Simulation summary

| compound | symmetry | system | functional | remark | result |
|---|---|---|---|---|---|
| H-terminated Ge(100)-(2×1) (one H per dimer atom) | - | etch step (*Ge)2(*GeH)GeCl + HF(g) → (*Ge)2GeClF + *GeH2 (HF breaking the Ge-Ge dimer bond), A_cell = 1.28 nm² | HSE06-D3(BJ)//r²SCAN+rVV10 | its k-points omit Γ, so the gap may be too wide | computed E_gap (thin slab, incl. surface states, before reaction) 1.75 eV; E_HOMO (slab, before reaction, vs. vacuum) -5.42 eV; LUMO level of the slab before the etch step (E_vac = 0) -3.67 eV; computed electronic gap of the thin slab model at the TS geometry, counting surface states 1.55 eV; computed Eg of the thin slab with adsorbed products, surface states included 1.84 eV |
| ordered Hf0.5Zr0.5O2 | Pc | point defect Ta_Hf, N↑ − N↓ equivalent to 1 μB at q = 0 and 2 μB at q = -1 | HISS | the host also self-traps holes; such values missed their lab check | emission bandwidth at 0 K for hole capture by a center of charge -1 0.58 eV |
| Ga2O3 in the amorphous state | - | Ga atom (neighbours O at 1.88, 1.94, 1.96 and 2.11 Å; H at 1.59 Å; nearest metal Ga at 2.88 Å; 1.59 Å from the defect) at an O vacancy holding one H (charge -1; as H on metal; the missing O was bonded to 3 Ga; nearest metals Ga at 1.5 Å, Ga at 1.7 Å, Ga at 2.0 Å, Ga at 3.1 Å and Ga at 3.3 Å) | r²SCAN ΔSCF | not checked against measurements; a learned potential made the glass; metals trap two of the electrons; without the cell's charged background, about 0.2 eV higher per unit of positive charge | ΔBE(Ga 2p) relative to the Ga mean in the defect-free film -0.31 eV |
| Cl_O defect in amorphous InGaZnO4 with a low mass density of 4.75 g cm⁻³ | - | Fermi level at Ec, μ referenced to ½E[Cl2] and ½E[O2] | HISS | a learned potential made the glass; not checked against measurements | standard deviation of the formation energy over sites, charge state +1 0.39 eV |
| Si(100)-(2×1):Cl with one Cl on each dimer atom | - | etch step (*Si)2(*SiCl)SiCl + Br(g) → Si-Br-Si, with the radical bridging the two atoms whose bond has parted (Br• breaking the Si-Si dimer bond), 1.18 nm² slab cell | r²SCAN+rVV10 | other bonds change too; the saddle covers only part of the step | zero-point correction to the activation barrier from the adsorbed state -0.01 eV |
| a-InGaZnO (In:Ga:Zn = 5:1:3) | - | O atom (bonded to 1 In, 1 Ga and 1 Zn; to 2 In, 1 Ga and 1 Zn without the defect; 2.79 Å from the defect) at interstitial H (charge +1; as a hydroxyl; nearest metals Ga at 2.3 Å, In at 2.5 Å, Ga at 2.8 Å, In at 2.9 Å and Zn at 3.0 Å) | r²SCAN | not checked against measurements; a learned potential made the glass; includes a lasting rearrangement of the glass; without the cell's charged background, about 0.2 eV higher per unit of positive charge; with the core hole its sign may differ | initial-state ΔBE(O 1s) vs. the O mean in the defect-free film -0.34 eV; initial-state contribution to the O 1s binding energy shift, referenced to the same atom with no defect present -0.85 eV |
| bixbyite Sc2O3 | - | Zr_Sc–Zr_Sc center, charge 0, on the Sc site with 6 O at 2.08 to 2.16 Å, atom: Sc with 6 O at 2.08 to 2.32 Å, 3.4 Å from the defect | HSE06 ΔSCF on r²SCAN geometries | such values missed their lab check, which had only other elements; less sure, as charge may have moved towards the hole | Sc 2p binding energy shift with respect to the corresponding site in the pristine bulk -1.78 eV; Sc 2p XPS chemical shift vs. the mean of all scandium sites in the defect-free crystal -1.81 eV |
| cubic La2O3 | Ia-3 | point defect Nb_La, 24d site, 6-fold O coordination, mean distance 2.45 Å | r²SCAN with HSE06 band edges | a charge may not be stable | lower limit of the stable charge states -2 e |